First-principles data

With r2SCAN, we obtain for Ga_Cu in a sheet of CrCu₂Se₄ (1 out of 8) an ionization energy of 5.39 eV.

Calculations on the (001) surface of Rh2MoO6 in P42/mnm (18.0 Å film) with HSE06 yield an ionization energy of 4.30 eV.

Calculations on a (001)-oriented LiO₆Si₂Ti pyroxene surface (thickness t = 7.4 Å) with HSE06 yield an ionization energy of 5.80 eV.

With r2SCAN, we obtain for the (010) surface of Ga3AlSeTe5 in Cm (6.2 Å film) an ionization energy of 5.44 eV.

With PBEsol, we obtain for a (100)-oriented CrCuO₃SSr₂ surface in P4/nmm, No. 129 (thickness t = 3.9 Å) an ionization energy of 1.79 eV.

With vdW-DF2, we obtain for a thin film exposing the (110) face of O₂Pb (≈9 Å thick, O → S substitution at the outermost O sites) an ionization energy of 7.01 eV.

With HSE06, we obtain for a (112̄0)-oriented LuNaSe₂ surface in R3̄m, No. 166 (thickness t = 10.0 Å) an ionization energy of 5.24 eV.

Calculations on a (010)-oriented ordered In₀.₄Al₀.₆Sb surface in Imm2, No. 44 (thickness t = 11.1 Å) with SCAN+rVV10 yield an ionization energy of 4.89 eV.

With TASK, we obtain for a (110)-oriented NbO₄Sc surface in C2/m, No. 12 (thickness t = 11.1 Å) an ionization energy of 7.19 eV.

Calculations on a (100)-oriented BiLiSr surface in Pnma, No. 62 (thickness t = 16.2 Å) with HSEsol yield an ionization energy of 4.01 eV.

With HSE06, we obtain for a (100)-oriented Cd₄Se₅Sn surface in I4/mmm, No. 139 (thickness t = 4.0 Å) an ionization energy of 5.75 eV.

With BEEF-vdW, we obtain for a (100)-oriented BiLa₂N surface in P4/nmm, No. 129 (thickness t = 4.8 Å) an ionization energy of 3.40 eV.

With r²SCAN+D4, we obtain for a two-dimensional (2D) nanosheet of SeTe₂ in P6₃mc, No. 186 (1-layer) (remark: doubtful) an ionization energy of 5.85 eV.

Calculations on the (100) surface of Pb2SeTe in Pmn21 (4.5 Å film) with HSE06 yield an ionization energy of 5.11 eV.

With HSE06, we obtain for a (101̄1)-oriented O₃ScV surface in R3̄, No. 148 (thickness t = 8.5 Å) an ionization energy of 4.48 eV.

With r2SCAN, we obtain for a (001)-oriented EuH₂ surface in Pnma, No. 62 (thickness t = 10.4 Å) an ionization energy of 1.96 eV.

With r2SCAN, we obtain for a (010)-oriented BaC₂ surface in C2/c, No. 15 (thickness t = 7.1 Å) (remark: doubtful: the cells may differ in a second way, such as a distortion that only some of them made, so their differences needn't come from the stated change) an ionization energy of 4.13 eV.

Calculations on the (100) surface of Rb2NaMnF6 in I4/mmm (11.7 Å film) with HISS yield an ionization energy of 8.13 eV.

Calculations on the (001) surface of YSeO3F in P21/c (3.5 Å film) with r2SCAN yield an ionization energy of 7.75 eV.

With r²SCAN+rVV10, we obtain for a (112̄0)-oriented AlAs₄Ga₄Sb surface in R3m, No. 160 (thickness t = 8.1 Å) an ionization energy of 5.17 eV.

With HSE06, we obtain for neutral V_Hf in a sheet of Ag₂Cl₆Hf (simulation box of 36 atoms) an ionization energy of 6.98 eV.

Calculations on Pb_In in a sheet of ordered In₀.₅Ga₀.₅Te (1 out of 9) with r²SCAN+rVV10 (remark: doubtful) yield an ionization energy of 4.66 eV.

Calculations on the (11-20) surface of SnGe3 in R3m (6.3 Å film, hydrogen-capped) with LDA yield an ionization energy of 4.66 eV.

Calculations on a (010)-oriented α-Cu₂O₇V₂ surface (thickness t = 5.1 Å) with r²SCAN+D3(BJ) (remark: not the ground state) yield an ionization energy of 7.29 eV.

With HSE06, we obtain for a (100)-oriented AgCuHgS₄Si surface in I4̄, No. 82 (thickness t = 8.3 Å) an ionization energy of 6.23 eV.

With PBEsol, we obtain for the (100) surface of NaAg4Cl5 in I4/mmm (3.9 Å film) an ionization energy of 5.94 eV.

With PBEsol, we obtain for a (010)-oriented wurtzite-derived BeN₂Si surface (thickness t = 5.7 Å) an ionization energy of 6.64 eV.

With r2SCAN, we obtain for a thin film exposing the (010) face of AsScTe (approximately 8 Å thick, indexed in the unit cell of the ordered structure) an ionization energy of 4.86 eV.

With HSE06, we obtain for a (010)-oriented BiLaO₂Se surface in P2₁/m, No. 11 (thickness t = 8.1 Å) an ionization energy of 4.78 eV.

Calculations on a (010)-oriented H₂INa₃ surface in Immm, No. 71 (thickness t = 9.4 Å) with HSE06 yield an ionization energy of 5.58 eV.

Calculations on a (112̄0)-oriented CdS₂Se₃Zn₄ surface in R3m, No. 160 (thickness t = 4.0 Å) with LDA yield an ionization energy of 6.03 eV.

Calculations on a two-dimensional (2D) nanosheet of O₃Te in C2/m, No. 12 (3 ML) with r²SCAN+D3(BJ) yield an ionization energy of 9.55 eV.